Simulation summary

Within DFT-r2SCAN, CaPd<sub>4</sub>Si<sub>12</sub> in Im-3, No. 204 is found to have a partial DOS of Ca 3d states at E<sub>F</sub> per eV and Ca atom of 0.22, a partial DOS of Pd 4d states at E<sub>F</sub> per eV and Pd atom of 0.092 and a partial DOS of Si 3p states at E<sub>F</sub> per eV and Si atom of 0.52.

Within r2SCAN+rVV10, Cs5NbS4F2 in Amm2 is found to have a mean atoms-in-molecules (AIM) charge on Cs of 0.85 e, a mean atoms-in-molecules (AIM) charge on Nb of 1.95 e, a mean atoms-in-molecules (AIM) charge on S of -1.10 e and a mean atoms-in-molecules (AIM) charge on F of -0.89 e.